Calculated properties

Calculations on a (112̄0) slab of rhombohedral BiAlO₃ (5.4 Å film) with PBE+D4 yield a calculated minimum direct energy gap of 2.539 eV. Calculations on F at the O position (F(O)) (site 3 of 5) in In₂GeSiO₇ (space group Cm, #8) (1 in 21) with mBJ yield a calculated largest gap near EF of 4.341 eV and a calculated energy of the lowest unoccupied state relative to the highest occupied state of 0.000 eV. With PBE, we obtain for a neutral O vacancy (next to 1 P) in Li2TaPO6 (space group R3) (40-atom cell, from the pure elements) (remark: doubtful: it includes the strain energy of another functional's geometry) an E_f of 4.93 eV. With r2SCAN+rVV10, we obtain for Fe at the Mo position (Fe(Mo)) (site 1 of 2) in TaMo₃S₈ (space group P6̄m2, #187) (1 in 9) a mean density of states in a window of roughly ±0.4 eV centred on EF of 0.242 states/eV per atom, a spin polarisation of the electronic states near the Fermi level of 24.93 %, a total magnetic moment per cell of 3.216 Bohr magnetons and a maximum atom-resolved spin moment of 1.620 Bohr magnetons. Calculations on ordered AlP₀.₈₇₅Sb₀.₁₂₅ (space group Cm, #8) with PBE+D3(BJ) yield a mh* (harmonic average over directions) of 0.323 m_e. Calculations on a (101̄0) slab of CsInI₂ (space group P3̄m1, #164) (17.9 Å film) with HSE06@PBE yield a calculated bandgap energy of 3.10 eV. With PET-OMat-S+D3(BJ) (machine-learned potential), we obtain for ordered Ga₀.₅Al₀.₅P (space group R3m, #160) a volume of 20.2 Å³ per atom. Calculations on an isolated sheet of Ge₃H with PBEsol yield an E_vac − E_VBM of 4.47 eV.